* LaScO3 in P-6m2, (11-20) facet, thickness t = 17.8 Å: LDA EA 4.5 eV
* Bi2SSe2, neutral V_Se (3-fold site) in a sheet, supercell size: 35 atoms: PBEsol (remark: doubtful) EA 5.1 eV